{"formula": "Mn3FeAl4", "sg": "P4/mmm", "xc": "PET-OMat-S (machine-learned potential)", "remark": "doubtful: it relaxed to a cell whose proportions differ from the given one's by over 8%", "E_form [eV/atom]": -0.30}
{"formula": "Pb4 S2 Se3 Sn1", "sg": "R-3m, rhombohedral", "xc": "r²SCAN+rVV10", "E_form [eV/atom]": -0.65}
{"formula": "NbCo2Si", "sg": "Fm-3m", "xc": "RPA@PBEsol", "remark": "doubtful: it includes the strain energy of another functional's geometry", "E_form [eV/atom]": -0.28}
{"formula": "Bi2 Mg1 O6", "sg": "P-31m, trigonal", "xc": "DFT (LDA)", "remark": "doubtful: it includes the strain energy of another functional's geometry", "E_form [eV/atom]": -1.49}
{"formula": "Pt7 Zr1", "sg": "I4/mmm, tetragonal", "xc": "MACE-MPA-0 (machine-learned potential)", "E_form [eV/atom]": -0.52}
{"formula": "Ir1 Mo3 Pt1 Ti1 W2", "sg": "Pm, monoclinic", "xc": "rMS-RPBEl", "remark": "doubtful: it includes the strain energy of another functional's geometry", "E_form [eV/atom]": -0.22}
{"formula": "ordered Cd0.25Hg0.75S", "sg": "P-43m, cubic", "xc": "DFT (LDA)", "remark": "doubtful: it includes the strain energy of another functional's geometry", "E_form [eV/atom]": -0.37}
{"formula": "Ba3Ca3CdAu4", "sg": "Cm", "xc": "PET-MAD-S 1.6 (machine-learned potential)", "E_form [eV/atom]": -0.66}